{"formula": "interstitial H in amorphous Sn-Zn oxide (Sn:Zn = 1:1)", "case": "155-atom sample no. 3", "xc": "DD-PBE0", "remark": "a learned potential made the glass; the activation energy is too high, to judge by measurements on In-Ga-Zn oxides", "long-range migration barrier from the deepest site (charge +1) [eV]": 1.16}
{"formula": "gaseous BiF", "case": "name: bismuth monofluoride", "xc": "binary-encounter-Bethe (BEB) theory on G0W0 levels//ωB97X-D3(BJ)", "remark": "this method missed its lab check", "peak total electron-impact ionization cross section [Å²]": 5.88}
{"formula": "OH-terminated Si(111) (one OH per top-layer Si)", "case": "etch step (*Si)3Si(OH) + HF(g) + HF(g) → (*Si)3SiF + HF(g) + H2O(g) (HF replacing OH, with a second HF as the proton's relay), in-plane cell area of 1.15 nm²", "xc": "r2SCAN+rVV10", "Si-F distance at the transition state (a bond that the reaction forms) [Å]": 2.22, "F-H distance at the transition state (a bond that the reaction forms) [Å]": 1.04, "O-H distance at the transition state (a bond that the reaction forms) [Å]": 1.00, "F-H distance at the transition state (a bond that the reaction breaks, shorter of two) [Å]": 1.26, "F-H distance at the transition state (a bond that the reaction breaks, longer of two) [Å]": 1.60, "Si-O distance at the transition state (a bond that the reaction breaks) [Å]": 1.84}
{"formula": "charge-compensated Al/Gd co-doped polar orthorhombic HfO2 (Pca2_1) with Al on 6.25% and Gd on 6.25% of cation sites and vacancies on 3.12% of O sites", "case": "zero external stress, single Hf28Al2Gd2O62 SQS cell, concerted ferroelectric switching by O migration across the cation layers via Pbcm", "xc": "r2SCAN+rVV10", "remark": "the polar phase is strongly distorted; 4f levels left out", "volume per cation site (at the transition state) [Å³]": 32.73, "calculated band gap (at the transition state) [eV]": 3.94}
{"formula": "an O vacancy near the interface of amorphous La2O3 on amorphous HfO2", "case": "5.7 Å into the amorphous La2O3 from interface 1, at a site bonded to 4 La", "xc": "r²SCAN", "remark": "one site in one model; a metastable level in HSE06; the glass itself may hold the carrier; a lower electronic state wasn't relaxed; the defect moves or rebonds away from this site; not converged with the cell's size; a lower structure may be missing; the same calculation in HSE06 missed its lab check", "transition level above valence band of amorphous La2O3 (+2/0) [eV]": 3.44}
{"formula": "amorphous SiO2 with 4.1 OH per nm²", "case": "etch step (*O)3SiF + HBr(g) → (*O)2SiBrF + *OH (HBr breaking the Si-O back bond), at the Si that starts bonded to F at 1.58, O at 1.60, O at 1.61 and O at 1.63 Å, whose 1.63 Å bond breaks, 1.45 nm² cell", "xc": "r2SCAN+rVV10", "remark": "one patch of a glass that a learned potential made; one site of one small amorphous model; the reference surface relaxed to a lower form; the surface is metastable, as it has a lower form", "highest occupied level of the slab (before the step, relative to vacuum) [eV]": -8.31, "lowest unoccupied level of the slab (before the step, relative to vacuum) [eV]": -2.08, "change in the cell's outward dipole (at the transition state, from the surface before the step) [e Å]": -0.20}
{"formula": "a-GaZnO (Ga:Zn = 1:1)", "case": "O atom (neighbours Ga at 1.83 Å (which has 4 O), Ga at 1.88 Å (4 O), Zn at 1.97 Å (5 O)), pristine, quenched model 7, 1 eV broadening, energies calibrated against the measured ZnO peak", "xc": "r2SCAN with a full core hole", "remark": "such values missed their lab check; a learned potential made the glass", "onset of the O K-edge absorption (where the cross-section reaches 0.25 Mb) [eV]": 532.63, "centroid of the O K-edge absorption (over 528 to 548 eV) [eV]": 538.79, "peak energy of the O K-edge absorption (1st of 3 peaks) [eV]": 534.7, "peak energy of the O K-edge absorption (2nd of 3 peaks) [eV]": 538.3, "peak energy of the O K-edge absorption (3rd of 3 peaks) [eV]": 546.4}
{"formula": "RhCl3 adsorbed on NH-precovered Rh(111) with 7.9 NH per nm²", "case": "A = 1.01 nm²", "xc": "rev-vdW-DF2", "shortest bond from adsorbate Rh to surface Rh [Å]": 2.65, "shortest bond from adsorbate Cl to surface Rh [Å]": 2.48, "longest Rh-Cl bond length within the adsorbate [Å]": 2.38}